{"compound": "Cs3IO5", "space_group": "Cmcm", "method": "r2SCAN", "electron density-of-states effective mass [m_e]": 0.63, "300 K effective density of conduction-band states NC [cm^-3]": 1.3e+19, "CB1–CB2 separation [eV]": 0.38, "effective mass (holes) [m_e]": 23, "hole density-of-states effective mass [m_e]": 18, "Nv at 300 K [cm^-3]": 1.9e+21}
{"compound": "ZnAsF5", "space_group": "C2/c", "method": "r2SCAN", "electron density-of-states effective mass [m_e]": 12, "300 K effective density of conduction-band states NC [cm^-3]": 1.1e+21, "CB1–CB2 separation [eV]": 0.00, "effective mass (holes) [m_e]": 2.8, "hole density-of-states effective mass [m_e]": 7.3, "Nv at 300 K [cm^-3]": 5e+20}
{"compound": "LiCa2Br5", "space_group": "Cmcm", "method": "r2SCAN+rVV10", "electron density-of-states effective mass [m_e]": 1.6, "300 K effective density of conduction-band states NC [cm^-3]": 5.2e+19, "CB1–CB2 separation [eV]": 0.00, "effective mass (holes) [m_e]": 1.4, "hole density-of-states effective mass [m_e]": 2.9, "Nv at 300 K [cm^-3]": 1.2e+20}
{"compound": "Mg2FeO4", "space_group": "Cmmm", "method": "r2SCAN+U", "electron density-of-states effective mass [m_e]": 2.7, "300 K effective density of conduction-band states NC [cm^-3]": 1.1e+20, "gap to the next-higher conduction band in the same spin channel [eV]": 0.29, "effective mass (holes) [m_e]": 2.8, "hole density-of-states effective mass [m_e]": 7.1, "Nv at 300 K [cm^-3]": 4.8e+20}
{"compound": "SrGe2F11", "space_group": "Ima2", "method": "r2SCAN", "electron density-of-states effective mass [m_e]": 14, "300 K effective density of conduction-band states NC [cm^-3]": 1.3e+21, "effective mass (holes) [m_e]": 4.8, "hole density-of-states effective mass [m_e]": 5.0, "Nv at 300 K [cm^-3]": 2.8e+20, "separation of the two highest valence bands in the VBM spin channel [eV]": 0.01}
{"compound": "Sc2TiO5", "space_group": "Pnma", "method": "r2SCAN", "electron density-of-states effective mass [m_e]": 6.3, "300 K effective density of conduction-band states NC [cm^-3]": 3.9e+20, "CB1–CB2 separation [eV]": 0.00, "effective mass (holes) [m_e]": 4.0, "hole density-of-states effective mass [m_e]": 6.0, "Nv at 300 K [cm^-3]": 3.7e+20}
{"compound": "SrSbTeO6", "space_group": "P-31c", "method": "r2SCAN", "electron density-of-states effective mass [m_e]": 1.4, "300 K effective density of conduction-band states NC [cm^-3]": 4e+19, "gap to the next-higher conduction band in the same spin channel [eV]": 0.00, "effective mass (holes) [m_e]": 5.1, "hole density-of-states effective mass [m_e]": 11, "Nv at 300 K [cm^-3]": 8.6e+20}
{"compound": "Rb3K3PuBr8", "space_group": "R-3m", "method": "r2SCAN+rVV10", "electron density-of-states effective mass [m_e]": 0.38, "300 K effective density of conduction-band states NC [cm^-3]": 5.9e+18, "gap to the next-higher conduction band in the same spin channel [eV]": 0.43, "hole density-of-states effective mass [m_e]": 23, "Nv at 300 K [cm^-3]": 2.7e+21, "separation of the two highest valence bands in the VBM spin channel [eV]": 0.00}